Simulation summary

Within PBEsol+D3, orthorhombic Sn4O2F2IBr [Cmm2, #35] (remark: doubtful: it includes the strain energy of another functional's geometry) is found to have a mixing energy relative to Sn2OFBr and Sn2OFI in the Cmme structure of 19.44 meV/atom.